{"formula": "fluorinated monoclinic HfO2(001), with 7.6 bridging F per nm²", "case": "F atom (bonded to Hf of the surface) of reacted ClF3 (split into ClF2 (on O) and F (on Hf)), coverage 0.95 per nm²", "xc": "r²SCAN on r²SCAN+rVV10 geometries", "remark": "one of several forms of this termination; the surface is metastable, as it has a lower form; other products may be lower", "Q_Bader of F (ground state) [e]": -0.67, "Bader charge on F in the core-hole state, including the charge of the hole [e]": 0.03, "Bader electron gain ΔN of the adsorbate in response to core ionization (overestimates the transferred charge)": 0.22}